tetragonal La10Se19 (P42/n, No. 86) | r2SCAN+rVV10 with HSE06 band edges | p type limit above valence band 0.11 eV | n type limit below conduction band -0.19 eV
tetragonal Ag2CdSiSe4 (I-42m, No. 121) | r2SCAN+rVV10 with HSE06 band edges | p type limit above valence band 0.19 eV | n type limit below conduction band 0.55 eV
K2NiF4-type Ca2GeO4 | r2SCAN with HSE06 band edges | p type limit above valence band 0.93 eV | n type limit below conduction band 1.10 eV
trigonal Bi2In4S9 (P-3c1, No. 165) | r2SCAN with HSE06 band edges | p type limit above valence band 0.46 eV | n type limit below conduction band 0.31 eV
orthorhombic PtOF2 (Pca21, No. 29) | r2SCAN+rVV10 with HSE06 band edges | p type limit above valence band 0.11 eV | n type limit below conduction band -0.22 eV
ThOSe (P4/nmm) | r2SCAN with HSE06 band edges | p type limit above valence band -0.36 eV | n type limit below conduction band -1.44 eV
chalcopyrite MgSiP2 (I-42d) | r2SCAN with HSE06 band edges | p type limit above valence band 0.28 eV | n type limit below conduction band -0.43 eV
hexagonal WSi2 | r2SCAN with HSE06 band edges (remark: only lower bounds) | p type limit above valence band -2.07 eV | n type limit below conduction band 0.39 eV
orthorhombic Pd(IO3)2 (Pbca, No. 61) | r2SCAN+rVV10 with HSE06 band edges | p type limit above valence band 0.63 eV | n type limit below conduction band 0.74 eV
orthorhombic Ba3Sb2O (Pbam, No. 55) | r2SCAN+rVV10 with HSE06 band edges | p type limit above valence band -0.09 eV | n type limit below conduction band -0.34 eV
tetragonal BaLa2ZnO5 (I4/mcm, No. 140) | r2SCAN with HSE06 band edges (remark: only lower bounds) | p type limit above valence band 0.85 eV
SrCu2O2 (I41/amd) | r2SCAN with HSE06 band edges | p type limit above valence band 0.00 eV | n type limit below conduction band 1.71 eV
tetragonal ordered Mg0.5Hg0.25Cd0.25Se (I-42m, No. 121) | r2SCAN+rVV10 with HSE06 band edges | p type limit above valence band 0.18 eV | n type limit below conduction band -0.18 eV
rhombohedral Y6MoO12 (R-3, No. 148) | r2SCAN with HSE06 band edges (remark: only lower bounds) | p type limit above valence band 1.59 eV | n type limit below conduction band 0.28 eV
KBi4F13 (I-4) | r2SCAN with HSE06 band edges | p type limit above valence band 1.30 eV | n type limit below conduction band 1.97 eV
double perovskite La2MgTiO6 | r2SCAN with HSE06 band edges (remark: only lower bounds) | p type limit above valence band 1.61 eV | n type limit below conduction band 0.30 eV
orthorhombic ZnTa2O6 (Pbcn, No. 60) | r2SCAN with HSE06 band edges | p type limit above valence band 2.21 eV | n type limit below conduction band 0.68 eV
monoclinic Mg3Se2S (Cc, No. 9) | r2SCAN+rVV10 with HSE06 band edges | p type limit above valence band 0.37 eV | n type limit below conduction band -0.67 eV
orthorhombic ordered Mg0.75Hg0.25Se (Pmn21, No. 31) | r2SCAN+rVV10 with HSE06 band edges | p type limit above valence band 0.24 eV | n type limit below conduction band 0.07 eV
LiGaSi2O6 (C2/c) | r2SCAN with HSE06 band edges (remark: only lower bounds; The perfect crystal gains by a distortion that a defect or a carrier set off in another calculation, so it is probably unstable at 0 K, and these numbers are for the undistorted form) | p type limit above valence band 1.58 eV | n type limit below conduction band 1.57 eV
Sr2CrN3 (P-1) | r2SCAN with HSE06 band edges (remark: only lower bounds) | p type limit above valence band -0.41 eV | n type limit below conduction band -0.55 eV
OsTe2 (Pnnm) | r2SCAN with HSE06 band edges | p type limit above valence band -0.66 eV | n type limit below conduction band -0.26 eV
rhombohedral RbYO2 (R-3m, No. 166) | r2SCAN with HSE06 band edges (remark: only lower bounds) | p type limit above valence band 0.46 eV | n type limit below conduction band 1.24 eV
orthorhombic KSc2F7 (Cmmm, No. 65) | r2SCAN with HSE06 band edges (remark: only lower bounds) | p type limit above valence band 0.82 eV | n type limit below conduction band 0.28 eV
monoclinic BiBO3 (P21/c, No. 14) | r2SCAN with HSE06 band edges | p type limit above valence band 0.81 eV
monoclinic Ti2Ir2BiAs (Pm, No. 6) | r2SCAN with HSE06 band edges | p type limit above valence band -0.19 eV | n type limit below conduction band 0.17 eV
monoclinic BiSb3Te6 (Cm, No. 8) | r2SCAN+rVV10 with HSE06 band edges | p type limit above valence band -0.45 eV | n type limit below conduction band 0.12 eV
Cu3SbS4 (Pmn21) | r2SCAN with HSE06 band edges (remark: only lower bounds) | p type limit above valence band -2.42 eV
trigonal Hf2(CN2)N2 (P-3m1, No. 164) | r2SCAN with HSE06 band edges | p type limit above valence band 0.57 eV | n type limit below conduction band 0.41 eV
tetragonal ordered Ga0.5Al0.5P (P-4m2, No. 115) | r2SCAN with HSE06 band edges | p type limit above valence band -0.27 eV | n type limit below conduction band -0.53 eV
AgPtO2 (P2/m) | r2SCAN with HSE06 band edges | p type limit above valence band -0.12 eV | n type limit below conduction band 0.40 eV
monoclinic PdSe2O5 (C2/c, No. 15) | r2SCAN+rVV10 with HSE06 band edges | p type limit above valence band -0.27 eV | n type limit below conduction band 0.35 eV